DFT results

At the r²SCAN level, an O atom (bonded to 2 In and 1 Ga; 2.42 Å from the defect) at an O vacancy with two H 3.6 and 3.9 Å away (charge +2; as one H on metal and a hydroxyl; the missing O was bonded to 1 In and 3 Zn; the metals nearest to the vacant site are Zn at 1.7 Å, Zn at 2.2 Å, Zn at 2.2 Å, In at 2.5 Å and Zn at 3.0 Å) in In-Ga-Zn oxide (amorphous, 2:1:3 metal atomic ratio) (remark: not checked against measurements; a learned potential made the glass; without the cell's charged background, about 0.2 eV higher per unit of positive charge; with the core hole its sign may differ) shows an O 1s BE shift (initial state only) vs. mean O BE of the defect-free film of -0.02 eV and an initial-state ΔBE(O 1s) vs. the same atom without the defect of -0.25 eV.
According to r²SCAN, an O atom (bonded to 2 In and 2 Ga; 3.20 Å from the defect) at interstitial H (charge +1; as a hydroxyl; nearest metals Ga at 2.5 Å, Ga at 2.6 Å, In at 2.8 Å, Ga at 2.8 Å and Ga at 2.8 Å) in amorphous In-Ga-O with In:Ga = 1:5 (remark: not checked against measurements; a learned potential made the glass; includes a lasting rearrangement of the glass; without the cell's charged background, about 0.2 eV higher per unit of positive charge; with the core hole its sign may differ) has an O 1s BE shift (initial state only) vs. mean O BE of the defect-free film of 0.25 eV and an initial-state ΔBE(O 1s) vs. the same atom without the defect of -0.39 eV.
According to r²SCAN, an O atom (bonded to 1 Ga and 2 Zn; 1.83 Å from the defect) at interstitial H (charge +1; as a hydroxyl; nearest metals Zn at 2.4 Å, Ga at 2.5 Å, Zn at 2.6 Å, Ga at 2.6 Å and Zn at 2.8 Å) in amorphous Ga-Zn-O with Ga:Zn = 1:5 (remark: not checked against measurements; a learned potential made the glass; without the cell's charged background, about 0.2 eV higher per unit of positive charge; with the core hole its sign may differ) has an O 1s BE shift (initial state only) vs. mean O BE of the defect-free film of 0.20 eV and an initial-state ΔBE(O 1s) vs. the same atom without the defect of 0.42 eV.
According to r²SCAN, an O atom (bonded to 3 Ga; 3.54 Å from the defect) at an O vacancy (charge +2; the missing O was bonded to 2 Ga and 1 Zn; nearest metals Ga at 1.8 Å, Zn at 2.5 Å, Ga at 2.6 Å, Ga at 2.7 Å and Ga at 3.4 Å) in amorphous Ga-Zn oxide (Ga:Zn = 1:1) (remark: not checked against measurements; a learned potential made the glass; includes a lasting rearrangement of the glass; without the cell's charged background, about 0.2 eV higher per unit of positive charge; with the core hole its sign may differ) has an O 1s BE shift (initial state only) vs. mean O BE of the defect-free film of 0.33 eV and an initial-state ΔBE(O 1s) vs. the same atom without the defect of 0.05 eV.
According to r²SCAN, an O atom (bonded to 2 In and 2 Zn; 3.17 Å from the defect) at an O vacancy (charge +2; the missing O was bonded to 2 In and 1 Zn; nearest metals Zn at 2.3 Å, In at 2.3 Å, In at 2.5 Å, Zn at 3.0 Å and Zn at 3.1 Å) in amorphous In-Zn-O with In:Zn = 5:1 (remark: not checked against measurements; a learned potential made the glass; without the cell's charged background, about 0.2 eV higher per unit of positive charge; with the core hole its sign may differ) has an O 1s BE shift (initial state only) vs. mean O BE of the defect-free film of -0.12 eV and an initial-state ΔBE(O 1s) vs. the same atom without the defect of 0.04 eV.
At the r²SCAN level, an O atom (bonded to 1 In and 2 Ga; 2.46 Å from the defect) at an O vacancy holding one H (charge -1; as H on metal; the missing O was bonded to 1 In and 2 Ga; nearest metals In at 1.8 Å, Ga at 1.8 Å, Ga at 2.4 Å, Ga at 3.2 Å and Ga at 3.3 Å) in In-Ga-Zn oxide (amorphous, 1:4:1 metal atomic ratio) (remark: not checked against measurements; a learned potential made the glass; metals trap two of the electrons, and in HSE06 such forms are almost never as stable as charge +1; without the cell's charged background, about 0.2 eV higher per unit of positive charge; with the core hole its sign may differ) shows an O 1s BE shift (initial state only) vs. mean O BE of the defect-free film of -1.05 eV and an initial-state ΔBE(O 1s) vs. the same atom without the defect of -0.23 eV.
At the r²SCAN level, an O atom (neighbours Ga at 1.90 Å (which has 4 O), Ga at 1.91 Å (4 O), Zn at 1.95 Å (4 O), Zn at 2.27 Å (4 O); 1.59 Å from the defect) at an O vacancy (charge +2; the missing O was bonded to 1 In, 1 Ga and 2 Zn; nearest metals Zn at 2.1 Å, Zn at 2.3 Å, Ga at 2.3 Å, In at 2.6 Å and Ga at 2.9 Å) in In-Ga-Zn oxide (amorphous, 1:1:4 metal atomic ratio) (remark: not checked against measurements; a learned potential made the glass; without the cell's charged background, about 0.2 eV higher per unit of positive charge; with the core hole its sign may differ) shows an O 1s BE shift (initial state only) vs. mean O BE of the defect-free film of 1.16 eV and an initial-state ΔBE(O 1s) vs. the same atom without the defect of 1.23 eV.
According to r²SCAN, an O atom (bonded to 2 In, 1 Ga and 1 Zn; to 3 In and 1 Ga without the defect; 4.00 Å from the defect) at interstitial H (charge +1; as a hydroxyl; nearest metals Zn at 2.5 Å, In at 2.7 Å, In at 2.8 Å, In at 2.8 Å and In at 3.4 Å) in In-Ga-Zn oxide (amorphous, 10:1:1 metal atomic ratio) (remark: not checked against measurements; a learned potential made the glass; without the cell's charged background, about 0.2 eV higher per unit of positive charge; with the core hole its sign may differ) has an O 1s BE shift (initial state only) vs. mean O BE of the defect-free film of 0.32 eV and an initial-state ΔBE(O 1s) vs. the same atom without the defect of 0.10 eV.
According to r²SCAN, an O atom (bonded to 1 Ga and 3 Zn; 2.80 Å from the defect) at an O vacancy holding one H (charge +1; as H on metal; the missing O was bonded to 2 Ga and 2 Zn; nearest metals Ga at 2.2 Å, Zn at 2.4 Å, Ga at 2.4 Å, Zn at 2.6 Å and Ga at 3.5 Å) in amorphous Ga-Zn oxide (Ga:Zn = 2:1) (remark: not checked against measurements; a learned potential made the glass; without the cell's charged background, about 0.2 eV higher per unit of positive charge; with the core hole its sign may differ) has an O 1s BE shift (initial state only) vs. mean O BE of the defect-free film of 0.21 eV and an initial-state ΔBE(O 1s) vs. the same atom without the defect of 0.09 eV.
According to r²SCAN, an O atom (bonded to 1 In and 2 Ga; 2.04 Å from the defect) at interstitial H (charge +1; as a hydroxyl; nearest metals Ga at 2.4 Å, In at 2.6 Å, In at 2.7 Å, In at 3.0 Å and Ga at 3.1 Å) in amorphous In-Ga-O with In:Ga = 1:2 (remark: not checked against measurements; a learned potential made the glass; without the cell's charged background, about 0.2 eV higher per unit of positive charge; with the core hole its sign may differ) has an O 1s BE shift (initial state only) vs. mean O BE of the defect-free film of 0.83 eV and an initial-state ΔBE(O 1s) vs. the same atom without the defect of 0.26 eV.
At the r²SCAN level, an O atom (bonded to 1 In and 2 Ga; 3.98 Å from the defect) at an O vacancy (charge 0; the missing O was bonded to 2 In and 2 Ga; nearest metals Ga at 1.6 Å, In at 2.0 Å, In at 2.2 Å, Ga at 2.2 Å and Zn at 3.5 Å) in amorphous In-Ga-Zn oxide (In:Ga:Zn = 2:3:1) (remark: not checked against measurements; a learned potential made the glass; with the core hole its sign may differ) shows an O 1s BE shift (initial state only) vs. mean O BE of the defect-free film of -0.01 eV and an initial-state ΔBE(O 1s) vs. the same atom without the defect of -0.07 eV.
According to r²SCAN, an O atom (bonded to 2 In and 2 Zn; to 2 In and 1 Zn without the defect; 2.70 Å from the defect) at an O vacancy holding one H (charge -1; as H on metal; the missing O was bonded to 3 In; nearest metals In at 1.7 Å, In at 1.9 Å, In at 2.2 Å, In at 3.3 Å and In at 3.7 Å) in amorphous In-Zn-O with In:Zn = 2:1 (remark: not checked against measurements; a learned potential made the glass; it may ionize in a larger cell; metals trap two of the electrons, and in HSE06 such forms are almost never as stable as charge +1; without the cell's charged background, about 0.2 eV higher per unit of positive charge; with the core hole its sign may differ) has an O 1s BE shift (initial state only) vs. mean O BE of the defect-free film of 0.40 eV and an initial-state ΔBE(O 1s) vs. the same atom without the defect of 0.24 eV.
At the r²SCAN level, an O atom (bonded to 2 In and 1 Ga; 3.79 Å from the defect) at interstitial H (charge -1; as H on metal; nearest metals Ga at 1.6 Å, In at 2.3 Å, In at 2.9 Å, In at 3.5 Å and In at 3.6 Å) in amorphous In-Ga oxide (In:Ga = 2:1) (remark: not checked against measurements; a learned potential made the glass; usually not the lowest form at this charge; includes a lasting rearrangement of the glass; without the cell's charged background, about 0.2 eV higher per unit of positive charge; with the core hole its sign may differ) shows an O 1s BE shift (initial state only) vs. mean O BE of the defect-free film of 0.16 eV and an initial-state ΔBE(O 1s) vs. the same atom without the defect of 0.06 eV.
According to r²SCAN, an O atom (bonded to 1 In, 1 Ga and 2 Zn; to 1 In and 3 Zn without the defect; 2.64 Å from the defect) at an O vacancy holding one H (charge -1; as H on metal; the missing O was bonded to 1 In, 1 Ga and 2 Zn; nearest metals Ga at 1.5 Å, Zn at 1.9 Å, In at 2.0 Å, Zn at 2.7 Å and Zn at 2.8 Å) in amorphous In-Ga-Zn oxide (In:Ga:Zn = 5:1:6) (remark: not checked against measurements; a learned potential made the glass; it may ionize in a larger cell; metals trap two of the electrons, and in HSE06 such forms are almost never as stable as charge +1; without the cell's charged background, about 0.2 eV higher per unit of positive charge; with the core hole its sign may differ) has an O 1s BE shift (initial state only) vs. mean O BE of the defect-free film of -0.60 eV and an initial-state ΔBE(O 1s) vs. the same atom without the defect of -0.58 eV.
At the r²SCAN level, an O atom (bonded to 3 In and 1 Zn; 3.67 Å from the defect) at an O vacancy with one H 4.2 Å away (charge -1; as H on metal; the missing O was bonded to 1 In and 2 Ga; the metals nearest to the vacant site are Zn at 1.7 Å, In at 1.8 Å, In at 2.3 Å, In at 2.4 Å and Ga at 3.5 Å) in In-Ga-Zn oxide (amorphous, 4:1:1 metal atomic ratio) (remark: not checked against measurements; a learned potential made the glass; metals trap two of the electrons, and in HSE06 such forms are almost never as stable as charge +1; without the cell's charged background, about 0.2 eV higher per unit of positive charge; with the core hole its sign may differ) shows an O 1s BE shift (initial state only) vs. mean O BE of the defect-free film of 0.53 eV and an initial-state ΔBE(O 1s) vs. the same atom without the defect of -0.14 eV.
According to r²SCAN, an O atom (bonded to 1 In, 1 Ga and 2 Zn; 2.33 Å from the defect) at interstitial H (charge -1; as H on metal; nearest metals In at 1.9 Å, Ga at 1.9 Å, Zn at 2.0 Å, Ga at 3.1 Å and Ga at 3.3 Å) in In-Ga-Zn oxide (amorphous, 1:3:2 metal atomic ratio) (remark: not checked against measurements; a learned potential made the glass; usually not the lowest form at this charge; without the cell's charged background, about 0.2 eV higher per unit of positive charge; with the core hole its sign may differ) has an O 1s BE shift (initial state only) vs. mean O BE of the defect-free film of 0.06 eV and an initial-state ΔBE(O 1s) vs. the same atom without the defect of -0.63 eV.